| Compound | System | Method | Result |
|---|---|---|---|
| gaseous PCl2(NHMe) | name: dichloro(methylamino)phosphine | ωB97M-V//ωB97X-D3(BJ) | P 3p character of the added electron's orbital in the dissociated anion 65 %; N 2p character of the added electron's orbital in the dissociated anion 18 %; Cl 3p character of the added electron's orbital in the dissociated anion 11 %; spatial extent (rms radius) of the excess-electron orbital in the fragmented anion 1.9 angstrom |
| gaseous PCl2(NHtBu) | name: (tert-butylamino)dichlorophosphine | ωB97M-V//ωB97X-D3(BJ) | P 3p character of the added electron's orbital in the dissociated anion 68 %; Cl 3p character of the added electron's orbital in the dissociated anion 15 %; N 2p character of the added electron's orbital in the dissociated anion 11 %; spatial extent (rms radius) of the excess-electron orbital in the fragmented anion 2.0 angstrom |